When Cs2LiY(BH4)6 in Fm-3 is calculated with r²SCAN, the highest polar LO phonon frequency is 2510 1/cm.

When holes in HfAg₂As₂O₆ in C2/m, monoclinic is calculated with HSE06+SOC, the Seebeck coefficient (1e+18 cm⁻³ doping, 900 K) is 650 μV/K, the Seebeck coefficient (1e+19 cm⁻³ doping, 900 K) is 452 μV/K, the Seebeck coefficient (1e+20 cm⁻³ doping, 900 K) is 260 μV/K and the Seebeck coefficient (1e+21 cm⁻³ doping, 900 K) is 104 μV/K.

When CaBaTe₂ in R3̄m, rhombohedral is calculated with r2SCAN+rVV10, the vibrational contribution to the free energy at 50 K is 18 meV per atom, the vibrational contribution to the free energy at 100 K is 10 meV per atom, the vibrational contribution to the free energy at 200 K is -19 meV per atom, the vibrational contribution to the free energy at 298 K is -60 meV per atom, the vibrational contribution to the free energy at 600 K is -230 meV per atom and the vibrational contribution to the free energy at 1000 K is -517 meV per atom.

When electrons in LuRh3C in Pm-3m is calculated with r2SCAN+SOC (remark: The undoped crystal's own electrons and holes change the coefficient by 10 μV/K or more up to 10²¹ per cm³ at 300 K, up to 10²¹ at 600 K and up to 10²¹ at 900 K, and the second set's often at heavier doping and lower temperature too. Those values, of which some even have their sign reversed, hang on the overlap, and on giving electrons and holes the same relaxation time. r2SCAN can close a real gap. HSE06 gives these bands no gap), the Seebeck coefficient (1e+18 cm⁻³ doping, 900 K) is 14 μV/K, the Seebeck coefficient (1e+19 cm⁻³ doping, 900 K) is 13 μV/K, the Seebeck coefficient (1e+20 cm⁻³ doping, 900 K) is 7 μV/K and the Seebeck coefficient (1e+21 cm⁻³ doping, 900 K) is -36 μV/K.

We ran r²SCAN on CdAs2 in I4122 and found that its m_h* (Fröhlich model) is 0.22 m₀ and its Fröhlich-model mass m* of conduction electrons is 0.26 m₀.

When In₅AgO₈ in F4̄3m, cubic is calculated with r²SCAN, the average phonon frequency ⟨ω⟩ is 301 1/cm, the Θ_D from the first moment of the phonon DOS is 577 K, the largest phonon band gap is 30 1/cm, the zero-point energy (ZPE) is 55.9 meV per atom and the specific heat at constant volume at 298 K is 0.352 J/g·K.

When ThNBr in P4/nmm is calculated with r2SCAN+rVV10, the mean force-constant self-term for Th is 266 N/m, the mean force-constant self-term for N is 200 N/m and the mean force-constant self-term for Br is 58 N/m.

We ran r²SCAN on BiRhTi in F4̄3m, cubic and found that its bandgap at 300 K computed with the r²SCAN functional is 0.82 eV.